{"compound": "HfS2 (hafnium(IV) sulfide)", "space_group": "R-3m", "system": "ultrathin sheet, 1 layer thick", "method": "HSE06+D3", "ionization potential [eV]": 7.0}
{"compound": "Ba3LaAg4", "space_group": "P4/mmm", "system": "(110) surface, 11.1 Å film", "method": "optB88-vdW", "remark": "doubtful: it includes the strain energy of another functional's geometry", "surface formation energy [J m-2]": 0.8}
{"compound": "Zr8Ga4B3C", "space_group": "R-3m", "method": "r2SCAN meta-GGA", "calculated density [g cm⁻³]": 6.239, "mean nearest-neighbour distance [angstrom]": 2.497, "unit-cell parameter a [angstrom]": 6.839, "c lattice constant [angstrom]": 20.76, "mean C–neighbor distance (6 nearest neighbors) [angstrom]": 2.347, "mean B–neighbor distance (6 nearest neighbors) [angstrom]": 2.385}
{"compound": "Ti2Ag", "space_group": "I4/mmm", "system": "W atom occupying an Ag lattice site, substitution level 1/9", "method": "DFT (PBEsol)", "electronic DOS in a window of about ±0.4 eV centered on the Fermi energy [states/eV per atom]": 0.726}
{"compound": "CaNiSi2(001) surface", "space_group": "Cmcm", "system": "7.8 Å slab", "method": "mBEEF", "remark": "doubtful: it includes the strain energy of another functional's geometry", "surface formation energy [J m-2]": 1.3}
{"compound": "Te6As3P5", "space_group": "Pm", "method": "HSE06+D3(BJ)", "remark": "doubtful: it includes the strain energy of another functional's geometry", "E_f [eV per atom]": 0.2}
{"compound": "W3MoS3Te5", "space_group": "P1", "system": "Sb atom occupying a S lattice site (site 3 of 3), substitution level 1/6", "method": "r²SCAN+rVV10", "unit-cell parameter a [angstrom]": 3.424, "b lattice parameter [angstrom]": 5.925, "c lattice constant [angstrom]": 14.22, "average distance from the dopant site to its 3 nearest neighbors [angstrom]": 2.736, "ΔV_atom/V_atom [%]": 1.852}
{"compound": "Cu3Sn(100) surface", "space_group": "I4/mmm", "system": "7.7 Å slab", "method": "DFT (PBEsol)", "E_vac − EF [eV]": 4.6}
{"compound": "V4W3Cr(110) surface", "space_group": "P4/mmm", "system": "8.5 Å slab", "method": "HISS", "remark": "doubtful: it includes the strain energy of another functional's geometry", "surface formation energy [J m-2]": 3.4}
{"compound": "CaPtZn3", "space_group": "Cmcm", "system": "(110) surface, 10.3 Å film", "method": "HSE06 hybrid DFT", "computed Eg [eV]": 0.0}
{"compound": "Mo2AlN", "space_group": "P63/mmc", "system": "P atom occupying a N lattice site, 25% P substitution", "method": "r2SCAN meta-GGA", "electronic DOS in a window of about ±0.4 eV centered on the Fermi energy [states/eV per atom]": 0.578}
{"compound": "Ti5Ru4Cu", "space_group": "P4/m", "method": "r2SCAN meta-GGA", "cell volume per atom [Å³ per atom]": 14}
{"compound": "TaCo2Cu", "space_group": "P4/mmm", "system": "neutral antisite Ta on the Co sublattice, 32-atom cell, chemical potentials of the pure elements", "method": "PET-OMat-S (machine-learned potential)", "ΔEf [eV]": 1.8}
{"compound": "TiRuIrSn", "space_group": "I-4m2", "method": "HSE06 hybrid DFT", "electronic DOS in a window of about ±0.4 eV centered on the Fermi energy [states/eV per atom]": 0.248}
{"compound": "Ti2CO", "space_group": "I41/amd", "system": "N substituting for C, 1 in 8", "method": "r2SCAN meta-GGA", "unit-cell parameter a [angstrom]": 4.271, "c lattice constant [angstrom]": 8.712, "average distance from the dopant site to its 6 nearest neighbors [angstrom]": 2.126, "ΔV_atom/V_atom [%]": -0.325}
{"compound": "BaPbZr2O6", "space_group": "R3", "method": "TM", "mh* (harmonic average over directions) [m₀]": 1.386}
{"compound": "Rb2KNb3O9", "space_group": "P3m1", "method": "DFT (PBEsol)", "E_f [eV per atom]": -2.6}
{"compound": "Sn4S7Te", "space_group": "Pm", "system": "neutral antisite Sn on the S sublattice (site 4 of 7), 24-atom cell, chemical potentials of the pure elements", "method": "rev-vdW-DF2", "remark": "doubtful: it includes the strain energy of another functional's geometry", "ΔEf [eV]": 1.0}
{"compound": "Ti3IrCo2", "space_group": "P-3m1", "system": "Rh atom occupying a Co lattice site (site 2 of 3), substitution level 1/12", "method": "DFT (PBEsol)", "electronic DOS in a window of about ±0.4 eV centered on the Fermi energy [states/eV per atom]": 0.999, "spin polarization P close to the Fermi level [%]": 9.74, "total spin magnetic moment of the cell [μ_B]": 13.82, "largest atomic spin magnetic moment [μ_B]": 1.268}
{"compound": "Nb3B4", "space_group": "C2/m", "system": "Ta substituting for Nb (7-fold site), 1 in 15", "method": "PET-OMAD-S (machine-learned potential)", "substitution energy E_sub [eV]": 0.0}
{"compound": "Co5Pt6Cu", "system": "film with its surfaces parallel to the (010) planes, thickness ≈ 11 Å, indexed as {110} in the underlying tetragonal cell, Ir substituted for the outermost Co", "method": "optB88-vdW", "electronic DOS in a window of about ±0.2 eV centered on the Fermi energy [states/eV per atom]": 1.288, "spin polarization P close to the Fermi level [%]": -14.30, "largest atomic spin magnetic moment [μ_B]": 1.789}
{"compound": "Sc2S", "space_group": "P4/nmm", "method": "HSE06 hybrid DFT", "electronic DOS in a window of about ±0.4 eV centered on the Fermi energy [states/eV per atom]": 0.513}
{"compound": "Ta10W", "space_group": "C2/m", "method": "DFT (PBEsol)", "compression modulus [GPa]": 216}
{"compound": "Ba2SrZn(110) surface", "space_group": "P4mm", "system": "11.4 Å slab", "method": "r2SCAN meta-GGA", "surface formation energy [J m-2]": 0.4}
{"compound": "Zr3IrNi2Zn3(10-10) surface", "space_group": "P-62m", "system": "12.2 Å slab", "method": "HSE06 hybrid DFT", "remark": "doubtful: it includes the strain energy of another functional's geometry", "surface formation energy [J m-2]": 2.0}
{"compound": "MgGeN2", "space_group": "I-42d", "system": "(110) surface, 6.6 Å film", "method": "HSE06 hybrid DFT", "electron affinity χ [eV]": 3.1}
{"compound": "Pd6Sn2P", "space_group": "P31m", "system": "neutral Pd vacancy (10-fold site), 27-atom cell", "method": "rev-vdW-DF2", "electronic DOS in a window of about ±0.4 eV centered on the Fermi energy [states/eV per atom]": 0.296}
{"compound": "TaNi7As2", "space_group": "I4/mmm", "system": "neutral antisite Ta on the Ni sublattice (12-fold site), 50-atom cell, chemical potentials of the pure elements", "method": "HSE06 hybrid DFT", "remark": "doubtful: it includes the strain energy of another functional's geometry", "ΔEf [eV]": 1.0}
{"compound": "TeSe2", "system": "Ga atom occupying a Te lattice site in a sheet, substitution level 1/16", "method": "r2SCAN meta-GGA", "computed largest energy gap near the Fermi level [eV]": 0.723, "computed gap between the highest occupied and lowest unoccupied levels [eV]": 0.000}
{"compound": "BaThP2O8", "space_group": "C2/c", "system": "Sn atom occupying a P lattice site, substitution level 1/8", "method": "LC-ωPBE", "remark": "doubtful", "computed largest energy gap near the Fermi level [eV]": 8.271}
{"compound": "SrCo4Ge6(001) surface", "space_group": "I-42m", "system": "8.5 Å slab", "method": "HSE06 hybrid DFT", "electron affinity χ [eV]": 4.2}
{"compound": "V2RhC", "space_group": "P63/mmc", "method": "DFT-LDA", "electronic DOS in a window of about ±0.4 eV centered on the Fermi energy [states/eV per atom]": 0.783}